Calculated properties

When a neutral Pt interstitial in Al2Pt3Mg3 (No. 193) (periodic cell with 32 atoms) is calculated with BEEF-vdW, the average DOS within approximately ±0.4 eV of the Fermi level is 0.360 states/eV per atom. When a neutral Cr-on-W antisite (14-fold site) in W8Cr (I4/mmm) (27-atom cell) is calculated with HSE06 hybrid DFT, the average DOS within approximately ±0.4 eV of the Fermi level is 0.388 states/eV per atom. When an In-for-Ru substitution in B2 RuTi (No. 221) (substituted fraction x = 1/16) is calculated with DFT (PBEsol), the average DOS within approximately ±0.4 eV of the Fermi level is 0.384 states/eV per atom. We ran r2SCAN meta-GGA on a Ta-for-As substitution in silver arsenate (No. 218) (Ta doping level: 12.5%) and found that its average DOS within approximately ±0.4 eV of the Fermi level is 0.191 states/eV per atom. When a neutral Sr monovacancy in ordered SrCu2Sn0.5Ge1.5 (No. 115) (periodic cell with 30 atoms) is calculated with DFT (PBEsol), the average DOS within approximately ±0.4 eV of the Fermi level is 0.443 states/eV per atom. We ran HSE06 hybrid DFT on Sn2Ag4Au3 (No. 12) and found that its average DOS within approximately ±0.4 eV of the Fermi level is 0.266 states/eV per atom. We ran HSE06 hybrid DFT on a Cu-for-Ag substitution (site 3 of 3) in Ag5Zr (No. 123) (substituted fraction x = 1/20) and found that its average DOS within approximately ±0.4 eV of the Fermi level is 0.446 states/eV per atom. When a neutral Ar interstitial in ordered ZrTiGe0.5Si0.5 (No. 99) (periodic cell with 24 atoms) is calculated with LAK, the average DOS within approximately ±0.4 eV of the Fermi level is 0.642 states/eV per atom. When Rh4ScLa2P3 (No. 115) is calculated with GAM, the average DOS within approximately ±0.4 eV of the Fermi level is 0.651 states/eV per atom. When an In-for-Ge substitution in SnIr2LaGe (No. 129) (substituted fraction x = 1/8) is calculated with r2SCAN meta-GGA, the average DOS within approximately ±0.4 eV of the Fermi level is 0.545 states/eV per atom. When an As-for-Te substitution (site 2 of 3) in monoclinic tantalum ditelluride (No. 12) (substituted fraction x = 1/18) is calculated with r²SCAN+D3(BJ) (remark: doubtful: the cells may differ in a second way, such as a distortion that only some of them made, so their differences needn't come from the stated change), the average DOS within approximately ±0.4 eV of the Fermi level is 0.371 states/eV per atom. We ran vdW-DF-cx on CaAg2In5 (Immm) and found that its average DOS within approximately ±0.4 eV of the Fermi level is 0.328 states/eV per atom.